Calculated properties

Ag substituting for Sb in tetradymite-type Sb2SeTe2 (space group R-3m) (1 in 14) was studied in MS0 (remark: doubtful: it includes the strain energy of another functional's geometry), where its substitution energy equals 0.87 eV.

A neutral calcium-on-barium antisite defect in barium calcium nitride (BaCaN4) (space group #5) (supercell size: 24 atoms) was studied in OFR2, where its density of states within about 0.4 eV of the Fermi level equals 0.488 states/eV per atom.

In substituting for Al in YPt4Ga2Al (space group R-3m) (1 in 4) was studied in DFT (PBEsol) (remark: doubtful: two programs disagree under PBEsol), where its substitution energy equals 1.98 eV.

A neutral molybdenum vacancy (site 4 of 5) in WMo8Pt3 intermetallic (space group #10) (supercell size: 24 atoms) was studied in r2SCAN meta-GGA, where its mean outward shift of the defect site's first shell of neighbours equals -0.025 Å and its largest shift of a host atom equals 0.068 Å.

TaNbNi2 (space group Imma) was studied in DFT-LDA, where its density of states within about 0.4 eV of the Fermi level equals 0.650 states/eV per atom.

Within SevenNet-0 (machine-learned potential), Ta4Mo3 intermetallic (space group #160) is found to have a lowest optical phonon at the zone centre (negative if imaginary) of 68.38 cm⁻¹.

Within r²SCAN+D3(BJ)-ATM, Ba2Zn2O2SeTe(11-20) surface (space group #156) (6.3 Å slab) is found to have a surface energy of 0.56 J/m2.

Within r²SCAN+SOC, Ta2Mo3 intermetallic (space group #166) is found to have a density of states within about 0.2 eV of the Fermi level of 0.444 states/eV per atom.

Within HSE06 hybrid DFT, a (110)-oriented surface of MoPt2Cu intermetallic (space group #123) (3.9 Å slab) (remark: doubtful) is found to have a density of states within about 0.2 eV of the Fermi level of 0.744 states/eV per atom.

strontium aluminum bismuth oxide (Sr2AlBiO6) (space group #14) was studied in HSE06 hybrid DFT, where its lattice constant a equals 5.617 Å, its lattice constant b equals 5.594 Å and its lattice constant c equals 9.691 Å.

Within r2SCAN meta-GGA, PdNi3Ga3Al intermetallic (space group #146) is found to have a lattice constant a of 6.593 Å and a lattice constant c of 8.181 Å.

Within r2SCAN meta-GGA, a (010)-oriented surface of lanthanum tungsten molybdenum carbide (La2WMoC3) (space group #8) (3.4 Å slab) is found to have a mean distance to the nearest neighbour of 2.070 Å, a distance between the film's outermost nuclei of 2.946 Å and a shortest distance between two atoms of 1.899 Å.